DFT results

| formula | space group | case | method | remark | result | experimental value |
|---|---|---|---|---|---|---|
| SrPdPt | Imma | - | AM05 | doubtful: it includes the strain energy of another functional's geometry | ΔHf -0.68 eV atom⁻¹ | - |
| anti-CdI2-type dititanium monoxide | - | - | DFT (PBEsol) | - | lattice parameter along the a axis 2.953 Å; lattice parameter c 4.728 Å; theoretical density 5.196 g/cm^3; mean nearest-neighbor separation 2.111 Å; minimum interatomic distance 2.111 Å | a = 2.959, c = 4.845 Å (hexagonal), density 5 g/cm³ (hexagonal, X-ray density) |
| C₂GeSi₂Sn | No. 44 | (100) surface, 4.7-Å-thick slab | DFT (PBEsol) | - | E_vac − EF 4.67 eV | - |
| As₃In₄P | No. 215 | - | DFT (PBE) | - | mixing energy relative to InP and InAs in the F-43m structure 5.054 meV per atom | - |
| Heusler Co2MnGa | Fm-3m | Fe substituting for Mn, 1 in 8 | r2SCAN meta-GGA | - | density of states within about 0.4 eV of the Fermi energy 0.638 states/eV per atom; spin polarization ratio near the Fermi energy 6.14 %; net spin magnetisation per cell 36.58 μ_B; largest local magnetic moment (spin contribution) 2.988 μ_B | - |
| MoGe2 | Pnma | (100) surface, 12.6 Å film | DFT (PBE) | - | density of states within about 0.2 eV of the Fermi energy 0.471 states/eV per atom | - |
| cubic boron monoarsenide | No. 216 | (110) surface, 6.8-Å-thick slab | PBE+D3(BJ) | - | calculated smallest valence-to-conduction band gap at the same k-point 1.601 eV | bulk BAs (F-43m): smallest direct gap 4.12 eV (298 K, ellipsometry) |
| Mo₂SSe₂Te | No. 11 | - | PBE+D3(BJ) | - | direction-averaged hole mass mh (harmonic mean) 1.141 mₑ | - |
| wurtzite aluminium nitride | No. 186 | (10-10) surface, 13.5-Å-thick slab | PBE+D4 | doubtful: it includes the strain energy of another functional's geometry | surface energy σ 2.54 J/m² | - |
| Ba2SrZr2SnO9 | Cmmm | - | MACE-MPA-0 (machine-learned potential) | doubtful: the cell and its end members may not have kept one structure | mixing energy relative to Ba₃Zr₂SnO₉ and Sr₃Zr₂SnO₉ in the Cmmm structure 0.744 meV per atom | - |
| AsLi₂PZn₂ | No. 160 | neutral Li-on-Zn antisite (LiZn) (10-fold site), +1.2% equibiaxial strain in (0001) ∥ cubic {111}, supercell size: 24 atoms | DFT (PBE) | - | average outward displacement of the defect's nearest neighbors -0.012 Å; greatest distance moved by any host atom 0.068 Å | - |
| ZrSnSe4 | P2/m | sheet, 1 layer | r2SCAN meta-GGA | - | density of states within about 0.2 eV of the Fermi energy 0.163 states/eV per atom | - |